Computed values

Compound & Space group & System & Theory & Remark & Result \\
\hline
Au4In3Sb & Cmmm & - & PET-OMat-S (machine-learned potential) & - & mean atomic volume 24 Å³/atom \\
Mg3MoN3 & Cmcm & - & PBEsol & - & mean atomic volume 11 Å³/atom \\
SiGe4 & R-3m & biaxially strained by +1% in the (11-20) plane & Tersoff (force field) & - & elastic strain energy 2.432 meV per atom; avg. in-plane stress (+ = tension) 1.732 GPa \\
C2H12F6N2Si & C2/c & at a pressure of 3 GPa & r2SCAN+D3(BJ) & - & electron effective mass 0.97 m0 \\
CrO2Cl2 & P21 & - & r2SCAN+D3(BJ) & - & mean atomic volume 21 Å³/atom \\
MnAu3Ga & P21/m & ferromagnetic (010) sheets with alternating magnetization & r2SCAN & - & density of states within about 0.2 eV of the Fermi energy 0.272 states/eV per atom; maximum site-projected spin moment 4.124 Bohr magnetons \\
Hf4C3O & R-3m & - & RPA@r2SCAN & - & formation enthalpy -1.5 eV/atom \\
NbGeO4 & Cmmm & biaxially strained by +2% in the (001) plane & r2SCAN & - & mean atomic volume 11 Å³/atom \\
MgNa2SnS4 & P-42m & - & PBEsol & doubtful: two programs disagree under PBEsol & hole conductivity effective mass (directional harmonic mean) 1.428 m0 \\
B5AlN4P2 & R3 & - & r2SCAN & - & mean atomic volume 9 Å³/atom \\
Hf7NbC2N2 & Pmm2 & - & MACE-MPA-0 (machine-learned potential) & - & mean atomic volume 16 Å³/atom \\
LiHoO2 & R-3m & - & HSE06 & - & mean atomic volume 12 Å³/atom \\